Calculations on a vacancy of Ga in InGaZnO4 (P2/m) (Ga and Zn ordered in rows, charge 0, spin 1/2, about C1 symmetry, nucleus: In with 6 O at 2.13 to 2.22 Å, 4.74 Å from the atom with the most spin) with DD-PBE0 on HSE06 geometries (remark: the state is in doubt; the sign means little, as η is near 1) yield a NQCC of ¹¹⁵In of 149 MHz.
Calculations on the (O_i–Si_In) defect complex in bixbyite indium(III) oxide (charge 0, spin 1/2, on the In site with 6 O at a mean 2.19 Å, about C1 symmetry, nucleus: In with 7 O at 2.09 to 2.47 Å, 2.09 Å from the atom with the most spin) with DD-PBE0 on HSE06 geometries (remark: this charge is never the stable one) yield a NQCC of ¹¹⁵In of 211 MHz and a Voronoi spin population of the atom of -0.006 electrons.
With PBEsol on HSE06 geometries, we obtain for an In_Hf center in m-hafnia (charge +1, spin 1, about C1 symmetry, nucleus: In with 7 O at 2.08 to 2.50 Å, part of the defect, 2.21 Å from the atom with the most spin) (remark: a lower, rearranged state exists; the sign means little, as η is near 1) a NQCC of ¹¹⁵In of 124 MHz.